First-principles data

r²SCAN ΔSCF on r²SCAN+rVV10 geometries gives a surface Ti atom (bonded to 5 O, and to O of the adsorbate; 1.6 Å below the adsorbate-free surface's top heavy atom) beside intact adsorbed acetylacetone (enol) on hydroxylated anatase TiO2(001), with 4.7 terminal OH per nm² (coverage 0.78 per nm²) (remark: the real surface's full reconstruction is left out; its calibration, in a metal, may not carry over; less sure, as electrons probably drifted into a level that the hole pulls down; less sure for a transition metal in a compound) a Ti 2p3/2 core-level binding energy (CLBE, from the surface's pre-adsorption vacuum level, aligned to one measured peak) of 463.52 eV.
ωB97M-V/C-PCM//B3LYP-D4 predicts that the wet-etch step in which aqueous F⁻ with NH4⁺ cleaves the Si-Si bond of SiH(OH)2-SiH3 (cluster model of Si) (1 M pre-complexed etchant, +3 explicit H2O, associative route) (remark: this method missed its lab check) has a Gibbs energy change ΔG for forming the prereaction complex from the separated reactants at 25 °C of 10.1 kJ/mol, a first transition-state free energy referenced to the reactants at infinite separation (silicon–fluorine bond formation, 25 °C) of 37.2 kJ/mol, a ΔG of the first intermediate (adduct) vs. separated reactants at 25 °C of 20.6 kJ/mol, a Gibbs free energy of TS2 (Si–Si bond cleavage) relative to the separated reactants at 25 °C of 41.5 kJ/mol, a ΔG(separated reactants → Int2) at 25 °C, with the bond cleaved and a new substituent on the central atom of 19.1 kJ/mol and a Gibbs energy ΔG of the post-reactive complex relative to the reactants at infinite separation (25 °C) of -95.7 kJ/mol.
LAK with a full core hole on r²SCAN geometries gives an O atom (neighbours Ga at 1.91 Å (which has 5 O), In at 2.07 Å (5 O), In at 2.25 Å (6 O)) in amorphous In-Ga-Zn oxide (In:Ga:Zn = 10:1:1) (defect-free, quenched sample 6, 1 eV broadening, energy scale calibrated to ZnO's measured peak) (remark: such values missed their lab check; a learned potential made the glass) an oxygen K-edge XAS onset (0.25 Mb cross-section threshold) of 531.46 eV, an intensity-weighted mean energy of the O K-edge absorption (528–548 eV) of 538.41 eV, a location of the 1st of 2 maxima in the O K-edge absorption cross-section of 533.2 eV and an O K-edge photoabsorption peak location (no. 2 of 2) of 537.3 eV.
r²SCAN molecular dynamics predicts that one impact of a neutral 35 eV Ar atom on bare Ru(0001) surface (normally incident, aimed 0.77 Å from a top-layer Ru atom and 1.30 Å from one 2.0 Å deep, substrate temperature 0 K, depths relative to the highest substrate atom, negative above it) (remark: one trajectory, not a mean) has a total kinetic energy of the slab atoms after 1 fs of 0.00 eV, a total kinetic energy of the slab atoms after 6 fs of 0.00 eV, a total kinetic energy of the slab atoms after 11 fs of 0.00 eV, a total kinetic energy of the slab atoms after 16 fs of 0.00 eV, a total kinetic energy of the slab atoms after 21.4 fs of 0.33 eV and a total kinetic energy of the slab atoms after 25.3 fs of 4.17 eV.
HSE06 gives an In DB (neighbors: 2 P, 1 O) near the HfO2/InP(001) interface (In-terminated InP) (1.0 Å into the InP from interface 2, the lower cation-terminated (001) face of InP against HfO2, Fermi level at the VBM of InP, against H2 molecules) (remark: one site in one model; not checked against measurements) an E_form(q = +1) with respect to the H-passivated site of -1.75 eV.
PBEsol on HSE06 geometries gives Sr(Hf)–Cu(i) in baddeleyite-type HfO2 (charge +2, spin 1/2, about C1 symmetry, nucleus: Hf with 7 O at 2.01 to 2.45 Å, 2.04 Å from the atom with the most spin) a Voronoi atomic spin population ρ of -0.010 electrons.
DD-PBE0 on HSE06 geometries gives La(Zr)–Si(Hf) in ordered Hf0.5Zr0.5O2 (Pc) (polar orthorhombic phase, Hf and Zr in alternate (001) planes, charge 0, spin 1/2, about C1 symmetry, nucleus: La with 8 O at 2.31 to 2.72 Å, part of the defect, 4.41 Å from the atom with the most spin) (remark: a lower, rearranged state exists) a Voronoi atomic spin population ρ of 0.000 electrons.
HSE06 predicts that F(O)–F(O) in rock-salt MgO (charge +1, spin 1/2, about D2h symmetry, nucleus: O with 6 Mg at 2.09 to 2.10 Å, 4.66 Å from the atom with the most spin, mean of 8 alike) (remark: this charge is never the stable one) has a Fermi contact hyperfine coupling a_iso of ¹⁷O of -10.3 MHz, an anisotropic ¹⁷O hyperfine coupling constant b (A∥ = a + 2b) of -0.12 MHz, a ¹⁷O NQCC of 0.02 MHz, a Voronoi atomic spin population ρ of 0.002 electrons and a site-projected net spin of s character (PAW sphere) of 0.001 electrons.
rev-vdW-DF2 gives the band of the skeletal bend at C bonded to O and Ru (mixed with the skeletal bend at Ru bonded to two C and three O; the higher in wavenumber of 2 such; 2 modes per cell) at the reacting site after the step O-Ru(C5H5)(CO)2* + H2O → O-Ru(OH)(CO)2* + CpH (earlier: RuCpEt(CO)2 binds at O-H and loses Et as C2H6) on (101) surface of α-cristobalite SiO2 with 4.9 Q³ silanols/nm² (1.6 nm² supercell) (remark: such values missed their lab check in r2SCAN+rVV10; the product may have lower forms) an intensity-weighted centroid of the harmonic frequencies of 537 cm^-1.
r²SCAN (VASP) gives Cu substituting for Ag at the (111) coherent twin boundary in cubic Ag (Fm-3m) (ΔE = E(site) − E(bulk site)) (remark: not checked against measurements) a site energy ΔE in a hexagonal (ABA) stacking environment, 0.0 Å from the central plane of the planar defect of 0.002 eV, an E_site at d = 2.4 Å from the fault center (cubic layer) of 0.003 eV and an E_site at d = 4.8 Å from the fault center (cubic layer) of -0.001 eV.
r²SCAN gives volume diffusion of ruthenium in copper (remark: this method missed its lab check) an Em of the Ru–vacancy complex on Cu sites of 1.26 eV.
r²SCAN predicts that a Si vacancy near the interface of HfO2/SiO2 on (110)-oriented Si (SiO2 on the upper Si(110) face, interface 1, 6.5 Å into the Si, site with 4 Si bonds, EF = E_VBM(Si), μ from Si) (remark: one site in one model; not checked against measurements) has a defect formation energy in charge state -2 of 4.74 eV.
transition-state theory on r²SCAN+rVV10 gives the ligand transfer F* + SiCl(CH3)3 → Cl* + SiF(CH3)3, which hands Cl to a top Zr atom (originally bonded to 5 F and 3 O) on fluorinated m-ZrO2(-111) with 18.0 F/nm² (surface unit cell of 1.33 nm²) (remark: this method missed its lab check on barriers; a lower path may exist; the products lie above the transition state; the starting site has a lower form; the surface is metastable, as it has a lower form) a log10 of the reaction rate per free site (s⁻¹) from the gas at 1 Torr and 150 °C of -6.8, a log10 of the reaction rate per free site (s⁻¹) from the gas at 1 Torr and 250 °C of -5.5, a log10 of the reaction rate per free site (s⁻¹) from the gas at 1 Torr and 350 °C of -4.6, a log10(k/s⁻¹) from the adsorbed state at 150 °C of -1.7, a log10(k/s⁻¹) from the adsorbed state at 250 °C of 0.7 and a log10(k/s⁻¹) from the adsorbed state at 350 °C of 2.4.
HSE06 on r²SCAN geometries gives an O atom (bonded to 3 In and 1 Ga; 3.37 Å from the defect) at an O vacancy holding one H (charge +1; as H on metal; the missing O was bonded to 3 In and 1 Ga; nearest metals Ga at 1.8 Å, In at 2.2 Å, In at 2.3 Å, In at 2.8 Å and Ga at 3.4 Å) in amorphous indium-gallium oxide (3:1 In:Ga) (remark: such values missed their lab check; a learned potential made the glass) a ¹⁷O quadrupole coupling constant (C_Q) of -3.29 MHz.
LAK on r²SCAN geometries predicts that Se-substituted In2O3 (Ia-3, 1.04% of O atoms replaced, dopant density 4.8×10²⁰ cm⁻³) (neutral dopants in a periodic supercell, undoped r2SCAN lattice parameters, without SOC) (remark: not checked against measurements) has a calculated mean energy of the lowest impurity band in the gap above the valence band edge of 0.30 eV, a calculated impurity band bottom of the lowest in-gap band, above the VBM of 0.18 eV, a calculated maximum energy of the lowest defect band in the gap above the valence band edge of 0.43 eV, an occupancy of the lowest-energy impurity band lying in the gap of 100 %, a share on Se of the lowest impurity band in the gap of 24 % and a share on Se's neighbours of the lowest impurity band in the gap of 8 %.
r²SCAN+rVV10 gives the reaction Al-N + H2S → Al-SH + H-N of one molecule with one Al-N bond in amorphous AlN (at one 1.84 Å bond picked for a low transition state, with the attacked Al bonded to 4 N, and the leaving N to 4 Al at angles of 87°, 119° and 125° to the bond) (remark: a learned potential made the glass) a calculated Eg (Γ point, unreacted cell without the molecule) of 2.69 eV and a calculated Eg(Γ) of the cell in the reactant complex of 2.82 eV.